First-principles data

Q: What does binary-encounter-Bethe (BEB) theory on Hartree-Fock orbitals with an ωB97M-V threshold give for gaseous AlCl2(OEt) (name: dichloro(ethoxo)aluminium) (remark: not checked against measurements)?
A: The total electron-impact ionization cross section at 12 eV is 0.209 Å², the total electron-impact ionization cross section at 15 eV is 1.45 Å², the total electron-impact ionization cross section at 20 eV is 4.93 Å², the total electron-impact ionization cross section at 30 eV is 9.93 Å², the total electron-impact ionization cross section at 50 eV is 14.2 Å² and the total electron-impact ionization cross section at 70 eV is 15.1 Å².

Q: What does r2SCAN give for I4/mmm Pt2Si(112) with a flat, clean surface (surface unit cell of area 137 Å²)?
A: The surface interlayer relaxation Δd12/d0 (negative for contraction) is -2.9 %.

Task: estimate the PBE0-D3(BJ)//ωB97X-D3(BJ) result for gaseous RhF2(OH)⁺ (doublet, cation of: difluoro(hydroxo)rhodium) (remark: a ground state's spin is unsure).
Answer: electronic spin-state splitting E_quartet − E_doublet 0.05 eV

Q: What does HSE06 on r2SCAN geometries give for an In atom (bonded to 5 O; 3.08 Å from the defect) at an O vacancy (charge +2; the missing O was bonded to 1 In, 2 Ga and 1 Zn; nearest metals In at 2.2 Å, Zn at 2.4 Å, Ga at 2.5 Å, Ga at 2.8 Å and In at 3.1 Å) in InGaZnO4 quenched into the amorphous state at 3 K ps⁻¹ (remark: such values missed their lab check, which had only other elements; a learned potential made the glass)?
A: The ¹¹⁵In NQCC (C_Q) is -182 MHz.

Task: estimate the r2SCAN result for substitutional zinc on the zirconium site (Zn_Zr) in monoclinic ZrO2 (net charge -2 e).
Answer: average partial charge from Bader analysis of 2 oxygen atoms 2.0 Å away from the defect center -1.28 e, average partial charge from Bader analysis of 2 oxygen atoms 2.2 Å away from the defect center -1.31 e, Bader charge of one O atom 2.3 Å from the defect center -1.34 e, Bader charge of one O atom 2.4 Å from the defect center -1.32 e, Bader charge of one O atom 2.6 Å from the defect center -1.33 e and Bader charge of one Zr atom 3.2 Å from the defect center 2.66 e

Q: What does r2SCAN+rVV10 give for the reaction OH(surface) + 1/2 Cl2(g) → Cl(surface) + 1/2 O2(g) + 1/2 H2(g) on hydroxylated α-Al2O3(0001), with 15.3 bridging OH per nm², after replacing 10.2 OH per nm² by Cl (1.37 nm² cell) (remark: not checked against measurements; a rebuilt layer, which a real surface needn't reach)?
A: The average reaction energy from zero to this coverage is 1.97 eV.

Q: What does ωB97M-V with measured sublimation enthalpies and rev-vdW-DF2's formation energy of the solid give for the reaction 3/2 [RhCl(PF3)2]2(g) + 11/2 SiH4(g) → Rh3Si4(s) + 6 PF3(g) + 3/2 SiCl2(g) + 11 H2(g) (remark: this method missed its lab check)?
A: The reaction enthalpy ΔH at T = 298 K is -3.97 eV.

Q: What does r2SCAN give for interstitial H at the coincidence interface of tetragonal MoSi2(110) with TiN(001) (most stable site, one solute atom per 1.06 nm², matched at 6:12 surface cells, rotated by 1.7°, TiN strained by 2.7% and -3.8%) (remark: an idealized interface, with no sites tried inside the TiN)?
A: The solute-to-nearest-Mo distance for the H solute is 1.74 Å, the solute-to-nearest-Si distance for the H solute is 1.89 Å, the solute-to-nearest-Ti distance for the H solute is 1.96 Å, the solute-to-nearest-N distance for the H solute is 2.05 Å, the q_Bader of the H solute is -0.47 e and the Voronoi atomic volume of segregated H is 8.6 Å3.

Task: estimate the ωB97M-V//ωB97X-D3(BJ) result for the reactant complex of the gas-phase reaction HfCpCl3 + Si(NH2)(OSiH3)3 → Hf(NH2)Cl3 + Si(OSiH3)3(cyclo[CHCHCHCHCH]) (singlet; second reactant: a molecular model of an amino group on oxide; surface modeled: silicon oxynitride) (remark: not checked against measurements).
Answer: enthalpy minus the summed enthalpies of the isolated reactants, all at 298 K -62.4 kJ/mol

Q: What does LAK on r2SCAN geometries give for a Ga atom (neighbours O at 1.81, 1.84, 1.86 and 1.87 Å; nearest metal Zn at 3.00 Å; 3.27 Å from the defect) at interstitial H (charge +1; as a hydroxyl; nearest metals In at 2.5 Å, Zn at 2.5 Å, Zn at 2.5 Å, Ga at 2.7 Å and Ga at 3.0 Å) in amorphous oxide with a metal composition of In:Ga:Zn = 3:1:2 (remark: such values missed their lab check; a learned potential made the glass)?
A: The C_Q(⁷¹Ga) is -14.6 MHz and the quadrupole asymmetry parameter η is 0.86.

Q: What does rev-vdW-DF2 give for one Hf atom filling a monovacancy 4.2 Å beneath the Ru(0001) surface?
A: The z(Hf) − z(top atoms of clean surface) is -4.18 Å, the shift of Hf from its lattice site is 0.01 Å, the d_min(Hf–Ru) is 2.72 Å, the Hf Bader charge is 1.40 e and the maximal displacement magnitude among host atoms is 0.10 Å.

Q: What does detailed balance with unit sticking on r2SCAN+rVV10//rev-vdW-DF2 give for Al(CH3CH(CH2)CH3)2Cl adsorbed on Al/Sc-terminated Al3Sc(111) (remark: the same calculation in rev-vdW-DF2 missed its lab check on binding energies)?
A: The log10 of the rate constant for desorption in s⁻¹ at 200 °C is -1.5, the log10 of the rate constant for desorption in s⁻¹ at 300 °C is 2.1 and the log10 of the rate constant for desorption in s⁻¹ at 400 °C is 4.5.